DFT results

compound  symmetry  theory  bulk modulus [GPa]
Zr<sub>2</sub>RuC  P6<sub>3</sub>/mmc  PET-OMat-S (machine-learned potential)  160
B2 YAu  -  DFT-r2SCAN  95
ordered Ga<sub>0.5</sub>Al<sub>0.5</sub>N  P4/mmm  DFT-PBEsol  248
W2RhAl5  P4/mmm  PET-MAD-S 1.6 (machine-learned potential)  166